Simulation summary

At the HISS level, oxygen interstitial near the heterointerface of an amorphous Al$_2$O$_3$ film on amorphous SiO$_2$ (3.4 Å into amorphous Al$_2$O$_3$ from interface 1, bonded to 1 O + 1 Si at charge +1 and to 2 Si at charge -2) (remark: one site in one model; shallow levels aren't counted; includes a wider rearrangement of the stack; the defect moves or rebonds away from this site; its depth differs with its charge) shows a stable charge state at the a-Al$_2$O$_3$ VBM of 1 e and an equilibrium defect charge in the n-type limit, E$_F$ = E$_C$ of amorphous Al$_2$O$_3$ of -2 e.